- melt-quenched amorphous Hf–O (33.3 at.% Hf and 66.7 at.% O), native O interstitial (O(i)): HSE (remark: this method failed its lab check; a learned potential made the glass) std. dev. of the +1/0 charge transition level (above VBM, over sites) 0.17 eV, std. dev. of the 0/-1 charge transition level (above VBM, over sites) 0.26 eV, std. dev. of the -1/-2 charge transition level (above VBM, over sites) 0.17 eV, std. dev. of the 0/-2 charge transition level (above VBM, over sites) 0.15 eV
- amorphous HfSiO4, O vacancy: HSE (remark: this method failed its lab check; a learned potential made the glass) std. dev. of the +2/+1 charge transition level (above VBM, over sites) 0.39 eV, std. dev. of the +1/0 charge transition level (above VBM, over sites) 0.58 eV, std. dev. of the 0/-1 charge transition level (above VBM, over sites) 0.25 eV, std. dev. of the -1/-2 charge transition level (above VBM, over sites) 0.48 eV, std. dev. of the +2/0 charge transition level (above VBM, over sites) 0.38 eV, std. dev. of the 0/-2 charge transition level (above VBM, over sites) 0.21 eV
- melt-quenched amorphous La–Al–O (20 at.% La, 20 at.% Al and 60 at.% O), Si substitutional on Al (SiAl): HSE (remark: this method failed its lab check; a learned potential made the glass) std. dev. of the +1/-1 charge transition level (above VBM, over sites) 0.27 eV
- amorphous Si2N2O, interstitial Cl: HSE (remark: this method failed its lab check in oxides; a learned potential made the glass) std. dev. of the +1/0 charge transition level (above VBM, over sites) 0.79 eV, std. dev. of the 0/-1 charge transition level (above VBM, over sites) 0.59 eV, std. dev. of the +1/-1 charge transition level (above VBM, over sites) 0.58 eV
- amorphous Si3N4, Zr on Si's site: HSE (remark: this method failed its lab check in oxides; a learned potential made the glass; the carrier often lies away from the defect) std. dev. of the +1/0 charge transition level (above VBM, over sites) 0.11 eV
- melt-quenched amorphous Ga–O (40 at.% Ga and 60 at.% O), Ti interstitial (Ti(i)): HSE (remark: this method failed its lab check; a learned potential made the glass; only 3 of 6 sites gave a value) std. dev. of the +1/0 charge transition level (above VBM, over sites) 0.64 eV, std. dev. of the +2/0 charge transition level (above VBM, over sites) 0.27 eV
- melt-quenched amorphous Ti–O (33.3 at.% Ti and 66.7 at.% O), Mo substitutional on Ti (MoTi): HSE (remark: this method failed its lab check; a learned potential made the glass) std. dev. of the +2/+1 charge transition level (above VBM, over sites) 0.14 eV, std. dev. of the +1/0 charge transition level (above VBM, over sites) 0.13 eV, std. dev. of the 0/-1 charge transition level (above VBM, over sites) 0.12 eV
- melt-quenched amorphous In–Ga–Zn–O (14.3 at.% In, 14.3 at.% Ga, 14.3 at.% Zn and 57.1 at.% O), Pd substitutional on In (PdIn): HSE (remark: this method failed its lab check; a learned potential made the glass) std. dev. of the +1/0 charge transition level (above VBM, over sites) 0.26 eV, std. dev. of the 0/-1 charge transition level (above VBM, over sites) 0.29 eV